DFT results

K2Ag2MgBr6 in C2/m
functional: r2SCAN+rVV10
average volume per atom: 29.9 Å^3/atom